Computed values

c-indium(III) oxide, Si_In defect, energetically preferred configuration in each charge state | HSE (remark: not checked against measurements) | change in charged-state formation energy at EF = VBM, q = +1, hydrostatic ΔV/V = -1.5%: -259 meV | change in charged-state formation energy at EF = VBM, q = +1, hydrostatic ΔV/V = +1.5%: 245 meV | formation energy shift for q = +1 at EF = EV under -2% in-plane biaxial strain on (001), energetically preferred orientation: -314 meV | formation energy shift for q = +1 at EF = EV under +2% in-plane biaxial strain on (001), energetically preferred orientation: 362 meV | change in defect formation energy at -1% strain under uniaxial stress along [110] for charge state +1, most favorable orientation, Fermi level at the VBM: -76 meV | change in defect formation energy at +1% strain under uniaxial stress along [110] for charge state +1, most favorable orientation, Fermi level at the VBM: 36 meV
4H-silicon carbide, Ta_i defect, energetically preferred configuration in each charge state | HSE (remark: not checked against measurements) | change in charged-state formation energy at EF = VBM, q = +2, hydrostatic ΔV/V = -1.5%: 395 meV | change in charged-state formation energy at EF = VBM, q = +2, hydrostatic ΔV/V = +1.5%: -381 meV | formation energy at -2% (001) biaxial strain relative to the unstrained crystal, charge state +2, Fermi level at the valence band maximum: 964 meV | formation energy at +2% (001) biaxial strain relative to the unstrained crystal, charge state +2, Fermi level at the valence band maximum: -661 meV | change in defect formation energy at -1% strain under uniaxial stress along [100] for charge state +2, most favorable orientation, Fermi level at the VBM: 287 meV | change in defect formation energy at +1% strain under uniaxial stress along [100] for charge state +2, most favorable orientation, Fermi level at the VBM: -110 meV